DFT results

Cs2 Cu8 Na10 Pt14 Zn1 in #12
functional: r2SCAN
modulus of rigidity (G): 27 GPa
elastic modulus (E): 67 GPa